Simulation summary

zirconium carbide ZrC (Fm-3m), Pt impurity, chemical potentials bounded by the elemental phases or spontaneous vacancy formation, competing compounds not considered / optB86b-vdW on r2SCAN geometries (remark: the same calculation in r2SCAN missed its lab check; this route is in doubt) / equilibrium activation energy Q for diffusion via Zr vacancies in the Zr-rich limit, measured from its lowest-energy site: 12.62 eV / equilibrium E_a for Zr-vacancy-assisted diffusion from the ground-state site, C-rich: 9.42 eV